InZrTe2 [R3m, no. 160] | r2SCAN+rVV10 | N(EF): 0.59 per eV per atom